Simulation summary

LAK on r²SCAN geometries predicts that a Ga atom (bonded to 4 O and 1 H; to 4 O without the defect; 2.20 Å from the defect) at an O vacancy with one H 3.5 Å away (charge -1; as H on metal; the missing O was bonded to 1 In and 2 Ga; the metals nearest to the vacant site are In at 1.5 Å, Ga at 1.7 Å, In at 2.6 Å, Ga at 2.9 Å and Ga at 3.2 Å) in amorphous phase of In-Ga-Zn-O with 1:2:1 cation stoichiometry (remark: such values missed their lab check; a learned potential made the glass; metals trap two of the electrons, and in HSE06 such forms are almost never as stable as charge +1) has a quadrupole coupling C_Q of ⁷¹Ga of 27.9 MHz.
LAK on r²SCAN geometries gives a Ga atom (bonded to 5 O; 3.33 Å from the defect) at an O vacancy (charge 0; the missing O was bonded to 3 In and 1 Zn; nearest metals Zn at 1.9 Å, In at 1.9 Å, In at 2.1 Å, In at 2.3 Å and Ga at 3.3 Å) in amorphous In-Ga-Zn oxide (In:Ga:Zn = 2:1:3) (remark: such values missed their lab check; a learned potential made the glass) a quadrupole coupling C_Q of ⁷¹Ga of 11.5 MHz.